| formula | space group | functional | remark | magnetic moment [Bohr magnetons per atom] |
|---|---|---|---|---|
| CuGa2Al2Sb3Te2 | I-4m2 | r2SCAN | - | 0.00 |
| Sc4SeS2 | R-3m | r2SCAN | - | 0.00 |
| Mg3W2Mo2N8H2 | P-3m1 | r²SCAN+rVV10 | - | 0.00 |
| ordered MgTe0.2Se0.8 | R-3m | r2SCAN | - | 0.00 |
| Ti16Ru15Sb | R3m | r2SCAN | - | 0.00 |
| Sc6Ti10C15 | Im-3m | r2SCAN | the magnetic order is undecided | 0.03 |
| ZnAl2SiN4 | Cm | r2SCAN | - | 0.00 |
| kyanite-type Al2GeO5 | P-1 | r2SCAN | - | 0.00 |
| Zr6Au3C4 | R-3m | PBEsol | - | 0.00 |
| Cu2BeGeSe4 | I-42m | r²SCAN+rVV10 | - | 0.00 |
| Ca4ReN4 | P-1 | r2SCAN | - | 0.00 |
| scandium tantalate | P-421m | r2SCAN | - | 0.00 |